Calculated properties

- Mg2Sc2S2Se3 (space group P-3m1): r2SCAN+D3(BJ)-ATM E_f -1.7 eV/atom
- YScInN3 (space group P3m1): GGA-PBEsol E_f -1.2 eV/atom
- CaZn2Ga4 (space group I4/mmm): LDA (remark: doubtful: it includes the strain energy of another functional's geometry) E_f -0.2 eV/atom
- 2H-CuGaO2: LDA (remark: doubtful: it includes the strain energy of another functional's geometry) E_f -1.5 eV/atom
- La3YLu2Se3S3 (space group Cm): BEEF-vdW E_f -1.9 eV/atom
- Zr4HfRu (space group P4/mmm): HSE E_f -0.2 eV/atom
- Ge2Si3 (space group Cm): LDA (remark: doubtful: it includes the strain energy of another functional's geometry) E_f 0.0 eV/atom
- In3P2N (space group Imm2): optB88-vdW E_f -0.1 eV/atom